| Crystal | Space group | Case | Functional | Remark | Result |
|---|---|---|---|---|---|
| hexagonal Ta₂O₅ | No. 191 | (112̄1) face | r²SCAN | - | surface energy 0.6 J/m² |
| tetragonal Ru₂O₅ | No. 136 | - | r²SCAN | - | area-averaged γ of the equilibrium crystal shape (ECS) 0.69 J/m²; dominant facet family's share of the equilibrium crystal shape (ECS) area 50 %; equilibrium morphology flatness 1; elongation ratio of the Wulff shape 1.83; formation energy of a 5 nm nanoparticle -0.859 eV/atom |
| orthorhombic Cu₃BSe₃ | No. 62 | - | HSE06+D3 | - | calculated bandgap energy 0.7 eV |
| orthorhombic CrCuO₄ | No. 62 | (210) face | r2SCAN+U+rVV10 | - | surface energy 0.8 J/m² |
| cubic Ru₂MnTa | No. 225 | - | r²SCAN | - | largest site-resolved magnetic moment 3.83 μB; saturation magnetisation μ_0M_s 0.00 T; magnitude of the spin polarisation of the Fermi-level density of states 0.00 %; ferromagnetic stabilization energy relative to the lowest competing magnetic order -6 meV per magnetic atom |
| triclinic C₁₂As₄N₁₂BrF₃₁ | No. 1 | - | HSE06+D3 | - | ΔE_f -1.2 eV/atom |
| tetragonal ZnLa₂BaTe₅ | No. 140 | (102) face | r²SCAN | - | surface energy 0.4 J/m² |
| NaZr8TaC8Bi2 | R-3m | - | r²SCAN | - | ΔE_f -0.9 eV/atom |
| ZrNb5C6 | C2/m | - | r²SCAN | - | shear modulus μ 207 GPa; elastic modulus 504 GPa |
| cubic Be₁₃Sb | No. 226 | - | r²SCAN | - | bulk modulus B 102 GPa |
| tetragonal AlRe₄Ta₃ | No. 139 | (211) face | r²SCAN | - | surface energy 3.5 J/m² |
| CsRh40Te8 | P4/mmm | - | r2SCAN+rVV10 | - | magnetic moment 0.0 μ_B/atom |
| triclinic Fe₅Mg₃Na₂O₁₀ | No. 2 | - | r2SCAN+U+rVV10 | - | largest site-resolved magnetic moment 3.94 μB; saturation magnetisation μ_0M_s 0.00 T; ferromagnetic stabilization energy relative to the lowest competing magnetic order -37 meV per magnetic atom |
| AgBiTe2 | R-3m | - | r2SCAN+rVV10 | - | bulk modulus B 56 GPa |
| Y2Al2C3 | C2/m | - | r²SCAN | - | bulk modulus B 114 GPa |
| Be2NiAl2GeO8 | P21/m | (100) surface | r2SCAN+U | may be polar | surface energy 2.1 J/m² |